{"compound": "SnO2:Ti (P42/mnm, 4.17% of the Sn sublattice, [Ti] = 1.1×10²¹ cm⁻³)", "system": "periodic array of neutral dopants, at the undoped r2SCAN lattice, no spin-orbit coupling", "method": "r²SCAN", "remark": "not checked against measurements", "mean energy of the second-lowest Ti d level in the conduction band (above the valence band edge) [eV]": 3.46, "bottom of the second-lowest Ti d level in the conduction band (above the valence band edge) [eV]": 3.33, "top of the second-lowest Ti d level in the conduction band (above the valence band edge) [eV]": 3.54, "filling of the second-lowest Ti d level in the conduction band [%]": 0.0, "share on Ti of the second-lowest Ti d level in the conduction band [%]": 79}
{"compound": "reaction CuI* + Al* → AlI* + Cu* on Al-terminated θ-CuAl2(001)", "method": "rev-vdW-DF2", "remark": "this method puts whole depositions too far uphill; the surface itself rearranges", "reaction energy at infinite separation of the adsorbed species [eV]": 0.44}
{"compound": "amorphous In-Ga-Zn-O (In:Ga:Zn = 1:3:2)", "system": "O atom (bonded to 2 Ga and 1 Zn; 2.70 Å from the defect) at an O vacancy holding two H (charge +2; as one H on metal and a hydroxyl; the missing O was bonded to 1 In, 1 Ga and 2 Zn; nearest metals Ga at 1.7 Å, Zn at 2.1 Å, Zn at 2.3 Å, In at 2.8 Å and Ga at 3.5 Å)", "method": "r²SCAN", "remark": "such values missed their lab check; a learned potential made the glass", "NQCC C_Q for ¹⁷O [MHz]": 4.97, "η_Q": 0.49}
{"compound": "amorphous Si3N4 with 4.3 NH2 and 4.3 NH per nm²", "system": "reaction N-H* + MoCl5 → N-MoCl4* + HCl at a full inhibitor layer of HCOOH (bound by HCOOH + NH2* → CHO2* + NH3; 4.3 per nm²), less one molecule per cell,, 1.16 nm² cell", "method": "r2SCAN+rVV10", "remark": "not checked against measurements; its edge-sharing tetrahedra may be unusually reactive; one patch of a glass that a learned potential made; the slab has a lower form", "transition-state energy relative to the separated reactants [eV]": 0.06, "transition-state energy relative to the adsorbed state [eV]": 1.34, "change in transition-state energy due to the inhibitor (inhibited − uninhibited, most favorable site on each) [eV]": 1.06, "energy change of reaction from isolated reactants to adsorbed products [eV]": -1.23, "E(separated products) − E(separated reactants) [eV]": -0.83}
{"compound": "amorphous InGaO_x (In/Ga = 1/2)", "system": "Ga atom (bonded to 5 O; 3.89 Å from the defect) at interstitial H (charge -1; as H on metal; nearest metals Ga at 1.5 Å, Ga at 2.2 Å, Ga at 2.8 Å, Ga at 3.1 Å and Ga at 3.7 Å)", "method": "LAK on r2SCAN geometries", "remark": "such values missed their lab check; a learned potential made the glass; usually not the lowest form at this charge; includes a lasting rearrangement of the glass; the sign means little, as η is near 1", "⁷¹Ga quadrupole coupling constant (C_Q) [MHz]": -15.5}
{"compound": "fcc Au Σ13(431)[-111] STGB", "method": "PBEsol", "remark": "the same calculation in r2SCAN missed its lab check; may depend on the cell's size", "interfacial energy of the grain boundary [J m⁻²]": 0.535}
{"compound": "Mg (single atom) / free-standing 1L h-BN with one V_B", "method": "RPBE on r2SCAN+rVV10 geometries", "remark": "not checked against measurements; leaving the opening costs more", "barrier to cross the sheet from its landing position [eV]": 1.28}
{"compound": "copper", "space_group": "Fm-3m, no. 225", "system": "Ti_Cu + H_i defect complex, 108-site supercell, 3.15 Å apart, sharing 3 host neighbours, H beside 6 Cu", "method": "r²SCAN", "change in relaxation volume upon pair formation [Å³]": 0.0, "max. displacement of a matrix atom [Å]": 0.06, "net Bader charge of titanium [e]": 1.38, "nearest Ti–Cu separation [Å]": 2.54, "distance of the titanium atom from its nominal lattice position [Å]": 0.05, "net Bader charge of hydrogen [e]": -0.27}